Calculated properties

1. Ru(0001) surface covered by a quarter monolayer of oxygen on hcp sites in a (2×2) pattern, reaction aniline → C6H7N* (in which its C bonds to the surface's O), 1.01 nm² cell: optB88-vdW//r²SCAN+rVV10 (remark: r2SCAN+rVV10 missed its lab check on barriers) activation energy from the adsorbed state 1.23 eV, ETS relative to the separated reactants -0.41 eV
2. amorphous SiO₂ surface with a coverage of 4.1 OH/nm², etch step (*O)2SiF2 + CH3F(g) → (*O)SiF3 + *OCH3 (CH3F breaking the Si-O back bond; once the site has reacted with 1 HF), at the Si that starts bonded to F at 1.57, F at 1.58, O at 1.60 and O at 1.61 Å, whose 1.61 Å bond breaks, 1.45 nm² cell: HSE06-D3(BJ)//r²SCAN+rVV10 with a CCSD(T) cluster correction (remark: r2SCAN+rVV10 missed its lab check on barriers; one patch of a glass that a learned potential made; one site of one small amorphous model; the surface is metastable, as it has a lower form) activation barrier relative to the adsorbed reactants 2.61 eV, TS energy relative to isolated reactants 2.25 eV, reverse activation barrier 2.70 eV, overall activation energy (maximum energy increase from any state to any subsequent state) 2.61 eV
3. Si(111) whose top-layer Si atoms each carry one F, etch step (*Si)2SiF2 + HF(g) → (*Si)SiF3 + *SiH (HF breaking the Si-Si back bond; once the site has reacted with 1 F2), 1.15 nm² cell: r²SCAN+rVV10 (remark: this method missed its lab check on barriers; an adsorbed atom starts beneath the surface) activation barrier relative to the adsorbed state 1.21 eV, transition state energy with respect to the separated reactants 0.98 eV, overall energy barrier (largest energy rise from any state to any later state) 1.21 eV
4. Ge(100)-(2×1), with one H on each dimer atom, reaction Ge-H* + AlMe2(OiPr) → Ge-AlMe(OiPr)* + CH4 (ligand exchange on a hydrogen-ended surface), 1.28 nm² cell: RPBE//r²SCAN+rVV10 (remark: not checked against measurements) activation barrier relative to the adsorbed state 0.80 eV, ETS relative to separated reactants 1.18 eV, activation energy of the reverse reaction starting from the adsorbed products 1.54 eV, overall reaction barrier, maximum energy rise from any state to a subsequent state, including product desorption 1.18 eV
5. β-Si₃N₄(0001) terminated with 6.0 NH₂/nm² and 6.0 NH/nm², etch step (*N)2(*NH)Si(NH2) + HF(g) → (*N)2SiF(NH2)···*NH2 (HF adding across the Si-N back bond (to *NH)), 1.50 nm² cell: RPBE//r²SCAN+rVV10 (remark: r2SCAN+rVV10 missed its lab check on barriers; a higher saddle may lie on the way; the saddle covers only part of the step) activation barrier relative to the adsorbed state 1.68 eV, transition state energy with respect to the separated reactants 1.19 eV, reverse activation barrier, Ea,rev 0.32 eV
6. Si(110) surface with all other surface sites capped by H, reaction CH3* + H* → CH4(g) (recombinative desorption) at two bonded surface atoms (Ge-CH3 and Ge-H), 1.25 nm² cell: rev-vdW-DF2//r²SCAN+rVV10 (remark: r2SCAN+rVV10 missed its lab check on barriers) activation barrier from the start of the path 2.39 eV, activation energy of the reverse reaction starting from the adsorbed products 1.74 eV
7. OH-terminated amorphous Al₂O₃ (7.2 OH nm⁻²), reaction O-H* + Ru(EtCp)2 → O-Ru(EtCp)* + EtCpH (Ru(EtCp)2 = bis(ethylcyclopentadienyl)ruthenium) at a full inhibitor layer of acetylacetone (enol) (bound by Hacac + OH* → C5H7O2* + H2O; 3.6 per nm²), 1.11 nm² cell: r²SCAN+rVV10 (remark: not checked against measurements; crowded by its periodic images; from a constrained structure, not a true saddle; one patch of a glass that a learned potential made; the slab has a lower form) activation energy from the adsorbed state 4.69 eV
8. AlN(0001), with NH2 on three in four of the top Al atoms and NH3 on the rest, carrying the product of Ru(tmm)(CO)3 → Ru(tmm)(CO)2* + CO, reaction Ru(tmm)(CO)2* + H2 → Ru(tmm)(CO)(H2)* + CO, 1.00 nm² cell: HSE06-D3(BJ)//r²SCAN+rVV10 (remark: not checked against measurements; the adsorbed and transition states count from slightly different forms of the surface; the polar slab has an unscreened field; the precursor's own reaction is doubtful; the reference surface relaxed to a lower form) activation energy from the adsorbed state 2.08 eV
9. OH-terminated amorphous TiO₂ (4.1 OH nm⁻²), reaction C4H12NOSi* + H2 → C4H13NOSi + H* at a full inhibitor layer of bis(dimethylamino)dimethylsilane (bound by SiMe2(NMe2)2 + H* → SiC4H12N* + C2H7N; 2.0 per nm²), 1.46 nm² cell: r²SCAN+rVV10 (remark: this method missed its lab check on layers' densities and losses; one patch of a glass that a learned potential made) activation energy from the adsorbed state 1.71 eV, ETS relative to the separated reactants 1.64 eV, reaction energy from the separated reactants to the adsorbed products 1.50 eV, energy of the separated products relative to the separated reactants 2.57 eV, desorption energy of the gaseous by-product 1.08 eV
10. am-HfO₂ with 6.7 F per nm² of surface, ligand transfer F* + Ga(NMe2)3 → NMe2* + GaF(NMe2)2, which hands NMe2 to a top Hf atom (originally bonded to 5 F and 1 O), 1.19 nm² cell: RPBE//r²SCAN+rVV10 (remark: r2SCAN+rVV10 missed its lab check on barriers; a higher saddle may lie on the way; a lower path may exist; one patch of a glass that a learned potential made; the surface is metastable, as it has a lower form) activation barrier relative to the adsorbed state 1.45 eV, transition state energy with respect to the separated reactants 1.15 eV, Ea,rev (from the adsorbed products) 0.67 eV
11. otherwise H-passivated 4H-SiC(11-20), reaction C2H5* → H* + C2H4(g) (β-hydride elimination; the group's β H atom goes to the Si atom that bore the alkyl) at two bonded surface atoms (Si-C2H5 and C-H), 1.07 nm² cell: HSE06-D3(BJ)//r²SCAN+rVV10 with a ωB97M-V cluster correction (remark: not checked against measurements) reaction barrier 4.79 eV, activation energy of the reverse reaction starting from the adsorbed products 3.50 eV
12. α-AlF₃(01-12) at the hexacoordinated surface site, ligand transfer F* + Si(CH3)4 → CH3* + SiF(CH3)3, which hands CH3 to a top Al atom (originally bonded to 6 F), 1.92 nm² cell: HSE06-D3(BJ)//r²SCAN+rVV10 (remark: r2SCAN+rVV10 missed its lab check on barriers; a lower path may exist) activation barrier relative to the adsorbed state 2.48 eV, transition state energy with respect to the separated reactants 1.59 eV, Ea,rev (from the adsorbed products) 1.26 eV
13. amorphous InGaZnO4 with 6.9 OH per nm², reaction O-H* + O-ZnEt* → (O)2Zn* + C2H6 (later ligand exchange; following O-H* + ZnEt2 → O-ZnEt* + C2H6; the grafted Zn is bonded to two O of the surface), 1.16 nm² cell: RPBE//r²SCAN+rVV10 (remark: r2SCAN+rVV10 missed its lab check on barriers; a higher saddle may lie on the way; may be largely strain; one patch of a glass that a learned potential made) reaction barrier 1.74 eV, activation energy of the reverse reaction starting from the adsorbed products 0.94 eV
14. amorphous SiBCN with 8% H (modelled as Si28B24N54C8H10), reaction Si-C + H2 → Si-H + H-C of one molecule with one Si-C bond, at the bond with the lowest transition state found: r²SCAN+rVV10 (remark: barely checked against measurements; the glass is a bond-switching model; this glass's gap and easiest reactions may be those of defects; probably about 0.2 eV too low, to judge by coupled cluster on molecules; the attacked bond doesn't fully break) activation energy relative to the molecule's lowest-energy state next to the bond 0.95 eV
15. adsorbate-free W(110), reaction MoCl5 → MoCl4* + Cl* (dissociative adsorption), 1.13 nm² cell: r²SCAN+rVV10 (remark: this method missed its lab check on barriers; no saddle was found) activation barrier from the start of the path 0.00 eV
16. clean TiN(100) surface, reaction [C5H7O2]* + Mo(NtBu)2(NMe2)2 → NMe2* + [C5H7O2]Mo(NtBu)2(NMe2)* (Mo(NtBu)2(NMe2)2 = bis(tert-butylimido)bis(dimethylamido)molybdenum) at a full inhibitor layer of acetylacetone (enol) (bound by Hacac → C5H7O2* + ½ H2; 3.4 per nm²), 1.78 nm² cell: rev-vdW-DF2//r²SCAN+rVV10 (remark: not checked against measurements; from a constrained structure, not a true saddle; its electronic state is in doubt) activation energy from the adsorbed state 5.46 eV